Crystal	Space group	System	Functional	Remark	Result
pristine In0.5Ga0.5As(110)	-	surface As atom (bonded to 2 Ga and In, and to Hf of the adsorbate; 0.5 Å below the adsorbate-free surface's top heavy atom) beside intact adsorbed HfCl4, coverage 0.69 per nm²	r2SCAN on r2SCAN+rVV10 geometries	the alloy is an ordered stand-in	Bader effective charge of arsenic in the ground state -0.92 e; Q_Bader of As (final state, incl. core-hole charge) -0.90 e
Mo	Im-3m	cleavage through a sheet of As on Mo sites in the (100) plane, 2.52 As per nm² or 1 per 4 primitive cells of the plane, neutral cell, cut between atomic planes 1.58 Å apart, with As on the relaxed surface after cleaving	r²SCAN	r2SCAN probably overstates the clean faces' magnetism	As Bader charge -0.79 e; minimum As-Mo distance 2.706 angstrom; signed perpendicular distance Δz of As above the outermost atom of the host 0.12 angstrom
zinc-blende AlAs	F-43m	Se on As's site, charge +1, atom: As with 4 Al at 2.44 to 2.47 Å, 4.0 Å from the defect	r²SCAN	-	ground-state partial charge on arsenic from Bader analysis -1.99 e; Bader charge difference Δq of As (defective minus pristine crystal) 0.00 e